Calculated properties

WC gives AgInSn2 [Pmm2] (remark: doubtful) a DOS within ~0.2 eV of E$_{F}$ of 0.375 states/eV per atom.

DFT (PBEsol) gives O$_{2}$PbSr [P4mm] (remark: doubtful: it includes the strain energy of another functional's geometry) a mixing energy relative to PbO and SrO in the P4/nmm structure of -9.555 meV/atom.

DFT (PBEsol) gives SnVZr [I4/mmm] a mean atomic volume of 19.1 Å^3/atom.

DFT (PBEsol) gives Be2GeSiAs4 [I-4] an electron effective mass of 0.30 m_e.